DFT results

Bi2Sb2SeTe5 (C2/m, monoclinic) | HSE06+D3(BJ) (remark: doubtful: it includes the strain energy of another functional's geometry) | enthalpy of mixing ΔH_mix from the C2/m end members Sb4SeTe5 and Bi4SeTe5: 7.519 meV per atom